Calculated properties

Calculations on an O atom (bonded to 1 In, 1 Ga and 2 Zn at 1.91 to 2.23 Å) in amorphous InGaZnO4 (cooled at 270 K/ps) (defect-free, quenched sample 4) with r2SCAN with semicore states (remark: such values missed their lab check; a learned potential made the glass) yield an electric quadrupole coupling constant C_Q of the O-17 nucleus of -1.75 MHz.

With rev-vdW-DF2, we obtain for the band of the torsion of OH bonded to Si (the higher in wavenumber of 2 such; one mode per cell) at the reacting site after the step O-H* + SiPh(OMe)3 → O-SiPh(OMe)2* + MeOH on (101) surface of α-cristobalite SiO2 with 4.9 Q³ silanols/nm² (cell area 1.6 nm²) (remark: not checked against measurements; the product may have lower forms) an out-of-plane IR intensity per cell of 0.2 km/mol.